Simulation summary

crystal & symmetry & system & method & result \\
\hline
(100) orthorhombic Rh$_2$Ge surface & #62 & 5.4 Å film & DFT-r2SCAN & mean distance to the nearest neighbour 2.449 Å; distance between the film's outermost nuclei 4.119 Å; shortest distance between two atoms 2.427 Å \\
Ag5Al3 & - & (100) film, about 9 Å thick ({103} on the underlying tetragonal axes), with Cu for the outermost Ag & DFT-PBEsol & mean distance to the nearest neighbour 2.603 Å; height between the outermost atoms 7.903 Å; distance from a replaced site to the nearest atom of the rest of the film 2.455 Å \\
(010) orthorhombic NbCoGe surface & #62 & 5.6 Å film & DFT-r2SCAN & mean distance to the nearest neighbour 2.375 Å; distance between the film's outermost nuclei 4.279 Å; shortest distance between two atoms 2.310 Å \\
(110) monoclinic Ti$_3$TaNb surface & #12 & 12.8 Å film & DFT-r2SCAN & mean distance to the nearest neighbour 2.710 Å; distance between the film's outermost nuclei 12.02 Å; shortest distance between two atoms 2.622 Å \\